Ti<sub>3</sub>GeCN (space group P-3m1) by DFT-r2SCAN → reflectance at 450 nm 48 %, reflectance at 550 nm 52 %, reflectance at 633 nm 57 %, reflectance at 650 nm 58 %
intermetallic BaCa<sub>2</sub>Zn<sub>6</sub> (space group P6/mmm) by DFT-r2SCAN → reflectance at 450 nm 64 %, reflectance at 550 nm 69 %, reflectance at 633 nm 75 %, reflectance at 650 nm 76 %
ScPd3Ga3 (space group R-3) by DFT-r2SCAN → reflectance at 450 nm 56 %, reflectance at 550 nm 58 %, reflectance at 633 nm 60 %, reflectance at 650 nm 60 %
Ti5Mo4Pd (space group P4/mmm) by DFT-r2SCAN → reflectance at 450 nm 53 %, reflectance at 550 nm 53 %, reflectance at 633 nm 58 %, reflectance at 650 nm 59 %
intermetallic Ca<sub>3</sub>AgZn<sub>3</sub> (space group C2/m) by DFT-r2SCAN → reflectance at 450 nm 68 %, reflectance at 550 nm 71 %, reflectance at 633 nm 74 %, reflectance at 650 nm 74 %
YPd<sub>5</sub>As<sub>2</sub> (yttrium palladium arsenide) (space group Immm) by DFT-r2SCAN → reflectance at 450 nm 42 %, reflectance at 550 nm 48 %, reflectance at 633 nm 53 %, reflectance at 650 nm 54 %
anti-NiAs-type NbN by DFT-r2SCAN → reflectance at 450 nm 49 %, reflectance at 550 nm 44 %, reflectance at 633 nm 45 %, reflectance at 650 nm 44 %
intermetallic Sr<sub>2</sub>Pd (space group C2/m) by r²SCAN+rVV10 → reflectance at 450 nm 41 %, reflectance at 550 nm 51 %, reflectance at 633 nm 59 %, reflectance at 650 nm 59 %